r2SCAN shifted to the HSE06 gap gives PbAl2(SeO3)4 (P1) a n (λ = 589 nm, E at 20° to b) of 1.87, a n(589 nm) at 29° from c of 1.97 and a refractive index at 589 nm in a direction 25° from the a axis of 1.99. DFT (r2SCAN) predicts that Cu2Ag2Au3 (Cmmm) has an unscreened free-carrier plasma energy ħω_p of 7.96 eV, a lowest unscreened intraband plasma energy over electric-field directions of 7.20 eV, a quasi-static Q_LSPR (−ε1/ε2) at 633 nm of 1.5, a solar absorptance αs (opaque) of 21 %, a visible transmittance T_vis at a film thickness of 10 nm of 42 % and a spectral width of the hyperbolic regime of 0.00 eV.